Computed values

C17H13NO (P-1) by HSE => calculated electronic band gap 2.92 eV
Pt2SbS6 (C2/m) by r2SCAN+rVV10 => calculated electronic band gap 0.00 eV
CaN6 (Fddd, no. 70) by HSE => calculated electronic band gap 4.76 eV
GaSF (Pmn21) by HSE => calculated electronic band gap 4.79 eV
C4H16Ga2MnN4S4 (C2/c) by HSE => calculated electronic band gap 4.13 eV
PtPd2HgO6 (Cmmm, no. 65) by HSE => calculated electronic band gap 0.32 eV
NiMn5Cl12 (C2/m) by r2SCAN+U+rVV10 => calculated electronic band gap 2.72 eV
ReFeF6 (C2/m, no. 12) by HSE => calculated electronic band gap 3.07 eV